DFT results

LaCuO2 (R-3m), temperature: 300, grain: 50
functional: Boltzmann equation in PET-MAD, on a structure that the potential relaxed and DFT didn't
relative weight of the Wigner coherence term in κ_lat at 300 K (BTE with an ML interatomic potential): 0.83 %
MLIP-BTE ratio of four-phonon to total scattering for heat-conducting modes at T = 300 K: 18.9 %
MFP below which phonons contribute 50% of κ_lat at 300 K (ML potential, BTE): 158.4 nm
lattice thermal conductivity along the a axis at 300 K from the Boltzmann transport equation with a machine learning interatomic potential: 14.12 W/(m·K)
κ_L along b at 300 K (BTE, MLIP): 14.12 W/(m·K)
lattice thermal conductivity along the c axis at 300 K (BTE, MLIP): 16.28 W/(m·K)

rhombohedral Ca1 Mn1 O3 (R-3)
functional: r2SCAN+U
maximum local magnetic moment: 2.64 μB
volume magnetization μ_0M: 0.00 T
ferromagnetic stabilization energy relative to the lowest competing magnetic order: -22 meV per magnetic atom
experiment: Ca1 Mn1 O3 (perovskite, Pnma): ordered moment 2.7 μB (for Mn, 97% of Mn as Mn4+)